DFT results

ordered MgGe₀.₅Si₀.₅N₂ (#82) / r2SCAN / lowest zone-center optical phonon frequency (negative if imaginary) 275.5 cm-1 / mean high-frequency relative permittivity 4.423 / long-wavelength refractive index n∞ averaged over polarisation directions 2.103 / optical anisotropy Δn (ne − no) 0.073
CaGe₂O₅ (#2), -1% biaxial strain in the (100) plane / PET-OMat-S (machine-learned potential) / lowest zone-center optical phonon frequency (negative if imaginary) 90.90 cm-1